r²SCAN run on TbMnB4 (#55) finished: ω_p = 1.68 eV, RMS Fermi velocity = 2.05 ×10⁵ m/s, ρλ = 39.1 ×10⁻¹⁶ Ω m², smallest principal plasma frequency = 1.36 eV, highest plasma frequency ω_p in any direction = 1.88 eV, ρλ product along the best axis = 32.7 ×10⁻¹⁶ Ω m²
r²SCAN run on Ag9InGa2 (#123) finished: ω_p = 7.68 eV, RMS Fermi velocity = 11.4 ×10⁵ m/s, ρλ = 10.0 ×10⁻¹⁶ Ω m², smallest principal plasma frequency = 7.52 eV, highest plasma frequency ω_p in any direction = 7.75 eV, ρλ product along the best axis = 9.82 ×10⁻¹⁶ Ω m²
r²SCAN run on SrNi4As3 (P4/mmm) finished: ω_p = 4.26 eV, RMS Fermi velocity = 4.22 ×10⁵ m/s, ρλ = 11.8 ×10⁻¹⁶ Ω m², smallest principal plasma frequency = 1.86 eV, highest plasma frequency ω_p in any direction = 5.05 eV, ρλ product along the best axis = 8.43 ×10⁻¹⁶ Ω m²
r²SCAN run on La2ScAu3Ge4 (P-4m2) finished: ω_p = 2.61 eV, RMS Fermi velocity = 4.77 ×10⁵ m/s, ρλ = 43.1 ×10⁻¹⁶ Ω m², smallest principal plasma frequency = 1.06 eV, highest plasma frequency ω_p in any direction = 3.10 eV, ρλ product along the best axis = 31.5 ×10⁻¹⁶ Ω m²
r²SCAN run on MnPdAl2 (#123) finished: ω_p = 6.55 eV, RMS Fermi velocity = 7.57 ×10⁵ m/s, ρλ = 9.48 ×10⁻¹⁶ Ω m², smallest principal plasma frequency = 6.21 eV, highest plasma frequency ω_p in any direction = 7.18 eV, ρλ product along the best axis = 7.74 ×10⁻¹⁶ Ω m²
r²SCAN run on Ni6Al2B (Fm-3m) finished: ω_p = 3.54 eV, RMS Fermi velocity = 3.00 ×10⁵ m/s, ρλ = 13.6 ×10⁻¹⁶ Ω m²
r²SCAN run on Th2AlH4 (#140) finished: ω_p = 3.36 eV, RMS Fermi velocity = 5.46 ×10⁵ m/s, ρλ = 25.1 ×10⁻¹⁶ Ω m², smallest principal plasma frequency = 2.98 eV, highest plasma frequency ω_p in any direction = 4.01 eV, ρλ product along the best axis = 18.5 ×10⁻¹⁶ Ω m²
r²SCAN run on Y6Fe2Sn (Immm) finished: ω_p = 1.47 eV, RMS Fermi velocity = 1.70 ×10⁵ m/s, ρλ = 42.5 ×10⁻¹⁶ Ω m², smallest principal plasma frequency = 1.17 eV, highest plasma frequency ω_p in any direction = 1.62 eV, ρλ product along the best axis = 34.9 ×10⁻¹⁶ Ω m²
r²SCAN run on TiNbP (#62) finished: ω_p = 2.77 eV, RMS Fermi velocity = 3.66 ×10⁵ m/s, ρλ = 24.9 ×10⁻¹⁶ Ω m², smallest principal plasma frequency = 2.61 eV, highest plasma frequency ω_p in any direction = 2.93 eV, ρλ product along the best axis = 24.0 ×10⁻¹⁶ Ω m²
r²SCAN run on SrGa7 (#12) finished: ω_p = 4.24 eV, RMS Fermi velocity = 8.11 ×10⁵ m/s, ρλ = 24.7 ×10⁻¹⁶ Ω m², smallest principal plasma frequency = 2.59 eV, highest plasma frequency ω_p in any direction = 6.06 eV, ρλ product along the best axis = 13.6 ×10⁻¹⁶ Ω m²
r²SCAN run on Rh7B3 (#186) finished: ω_p = 2.48 eV, RMS Fermi velocity = 1.68 ×10⁵ m/s, ρλ = 14.5 ×10⁻¹⁶ Ω m², smallest principal plasma frequency = 2.48 eV, highest plasma frequency ω_p in any direction = 2.48 eV, ρλ product along the best axis = 14.0 ×10⁻¹⁶ Ω m²
r²SCAN run on Nb2Ni2Sn (#136) finished: ω_p = 2.40 eV, RMS Fermi velocity = 2.04 ×10⁵ m/s, ρλ = 20.1 ×10⁻¹⁶ Ω m², smallest principal plasma frequency = 1.78 eV, highest plasma frequency ω_p in any direction = 2.65 eV, ρλ product along the best axis = 17.2 ×10⁻¹⁶ Ω m²